Calculated properties

Crystal & Symmetry & System & Theory & Result \\
\hline
2H-tungsten disulfide & P6₃/mmc, No. 194 & N_S defect, 2H polytype, at the measured lattice, charge -1, C3v symmetry & PBEsol & mean N–W distance (defect N to 3 W neighbours) 2.021 Å \\
2H-tungsten diselenide & - & (N_Se–O_Se) defect complex, 2H polytype, at the measured lattice, charge -1, C3v symmetry & r2SCAN & mean N–W distance (defect N to 3 W neighbours) 2.019 Å; mean O–W distance (defect O to 3 W neighbours) 2.087 Å; total magnetic moment (spin contribution) 0 Bohr magnetons \\